Calculated properties

| formula | system | method | remark | result |
|---|---|---|---|---|
| α-cristobalite SiO₂(101) surface with 4.9 single silanols/nm² | etch step (*O)SnF3 + HF(g) + H2O(g) → *OH + H2O(g) + SnF4(g) (HF breaking the last Sn-O back bond, with H2O as the proton's relay; once the site has reacted with 2 HF; Sn in place of the reacting Si atom; the site also has a dative bond to *OH), 1.63 nm² cell | rev-vdW-DF2//r²SCAN+rVV10 | r2SCAN+rVV10 missed its lab check on barriers; a barrierless path may exist; a higher saddle may lie on the way; a lower adsorbed state, with the proton already passed, may exist; a proton is already shared or passed in the adsorbed state; the saddle covers only a later part of the step | ΔE‡ relative to the adsorbed reactants 1.07 eV |
| hydrogen-passivated silicon (001) 2×1 surface having SB steps without rebonded edge atoms | reaction Si3H8(g) + H* → Si2H5* + SiH4(g) (exchange with a surface group; the molecule's Si atom gives one of its own H atoms to the leaving group, and takes the surface's) at a surface Si atom at a step's edge, 4.73 nm² cell | rev-vdW-DF2//r²SCAN+rVV10 | not checked against measurements | forward reaction barrier from the adsorbed state 1.53 eV; saddle-point energy relative to the separated reactants 1.13 eV; reverse barrier from the adsorbed products 1.52 eV; overall activation energy, largest rise from any state to a later one, with desorption included 1.53 eV |
| otherwise clean GaAs(001)-β2(2×4) surface | reaction PH2* → PH* + H* (decomposition of an adsorbed fragment; the group's H moves to a surface As atom that is three or more bonds from its site, and its P atom bonds to a surface Ga atom that is two bonds from its site) at a threefold atom at the trench's edge and the dimer atom that it bears (Ga-PH2 and As-H), 2.55 nm² cell | RPBE//r²SCAN+rVV10 | r2SCAN+rVV10 missed its lab check on barriers | forward reaction barrier, Ea,fwd 1.08 eV; backward reaction barrier 0.19 eV |
| β-Si3N4(0001) with 6.0 NH2 and 6.0 NH per nm² | reaction Hf-N-H* + AlMe3 → Hf-N-AlMe2* + CH4 (next cycle's ligand exchange; following N-H* + HfCl4 → N-HfCl3* + HCl and then N-HfCl3* + NH3 → N-HfCl2(NH2)* + HCl and then N-HfCl2(NH2)* + NH3 → N-HfCl(NH2)2* + HCl and then N-HfCl(NH2)2* + NH3 → N-Hf(NH2)3* + HCl; the grafted Hf is bonded to one N and two NH2 of the surface), 1.50 nm² cell | rev-vdW-DF2//r²SCAN+rVV10 | r2SCAN+rVV10 missed its lab check on barriers | forward reaction barrier from the adsorbed state 1.26 eV; saddle-point energy relative to the separated reactants -0.42 eV; reverse barrier from the adsorbed products 1.85 eV |